DFT results

transition-state theory on PBEsol run on Al/Pt(111) (single adatom, B step, triangular microfacet) (remark: the same calculation in r2SCAN+rVV10 missed its lab check on barriers) finished: rate constant k(25 °C) per path for terrace hops = 1.9e+08 s⁻¹, rate constant k(100 °C) per path for terrace hops = 1.4e+09 s⁻¹, rate constant k(250 °C) per path for terrace hops = 1.4e+10 s⁻¹, rate constant k(400 °C) per path for terrace hops = 5.1e+10 s⁻¹
transition-state theory on PBEsol with r2SCAN+rVV10's prefactor run on In/Ir(111) (single adatom, B step, triangular microfacet) (remark: the same calculation in r2SCAN+rVV10 missed its lab check on barriers; only a scale, as the barrier is under 3 kT) finished: rate constant k(25 °C) per path for terrace hops = 6.1e+10 s⁻¹, rate constant k(100 °C) per path for terrace hops = 1.1e+11 s⁻¹, rate constant k(250 °C) per path for terrace hops = 2.2e+11 s⁻¹, rate constant k(400 °C) per path for terrace hops = 3.2e+11 s⁻¹
transition-state theory on r2SCAN+rVV10 run on a single Ti adatom at a B step (with a triangular microfacet) of Os(0001) (remark: this method missed its lab check on barriers) finished: rate constant k(25 °C) per path for terrace hops = 140000 s⁻¹, rate constant k(100 °C) per path for terrace hops = 4.3e+06 s⁻¹, rate constant k(250 °C) per path for terrace hops = 2.1e+08 s⁻¹, rate constant k(400 °C) per path for terrace hops = 1.9e+09 s⁻¹
transition-state theory on r2SCAN+rVV10 with PBEsol's prefactor run on a single Cu adatom at an A step (with a square microfacet) of Pd(111) (remark: this method missed its lab check on barriers; the slab's magnetism may be an artefact; only a scale, as the barrier is under 3 kT) finished: rate constant k(250 °C) per path for terrace hops = 1.3e+11 s⁻¹, rate constant k(400 °C) per path for terrace hops = 2.5e+11 s⁻¹
transition-state theory on RPBE with PBEsol's prefactor run on one Ag adatom at the A step of Hf(0001), the step with a square microfacet (remark: the same calculation in r2SCAN+rVV10 missed its lab check on barriers; the slab's magnetism may be an artefact; only a scale, as the barrier is under 3 kT) finished: rate constant k(250 °C) per path for terrace hops = 8.3e+10 s⁻¹, rate constant k(400 °C) per path for terrace hops = 1.6e+11 s⁻¹
transition-state theory on r2SCAN+rVV10 with PBEsol's prefactor run on Ni/Ru(0001) (single adatom, B step, triangular microfacet) (remark: this method missed its lab check on barriers; the program warned about an electronic state; the slab's magnetism may be an artefact) finished: rate constant k(25 °C) per path for terrace hops = 9.3e+07 s⁻¹, rate constant k(100 °C) per path for terrace hops = 7.6e+08 s⁻¹, rate constant k(250 °C) per path for terrace hops = 8.5e+09 s⁻¹, rate constant k(400 °C) per path for terrace hops = 3.2e+10 s⁻¹
transition-state theory on PBEsol with r2SCAN+rVV10's prefactor run on Ir/Au(111) (single adatom, B step, triangular microfacet) (remark: the same calculation in r2SCAN+rVV10 missed its lab check on barriers; the adatom is metastable, as it's lower once it enters or rearranges the surface; functionals disagree on its spin) finished: rate constant k(25 °C) per path for terrace hops = 2e+09 s⁻¹, rate constant k(100 °C) per path for terrace hops = 8e+09 s⁻¹, rate constant k(250 °C) per path for terrace hops = 3.9e+10 s⁻¹, rate constant k(400 °C) per path for terrace hops = 9.5e+10 s⁻¹
transition-state theory on r2SCAN+rVV10 run on a single Sb adatom at a close-packed step of Cu(100) (remark: this method missed its lab check on barriers) finished: rate constant k(25 °C) per path for terrace hops = 5.6 s⁻¹, rate constant k(100 °C) per path for terrace hops = 1200 s⁻¹, rate constant k(250 °C) per path for terrace hops = 570000 s⁻¹, rate constant k(400 °C) per path for terrace hops = 1.7e+07 s⁻¹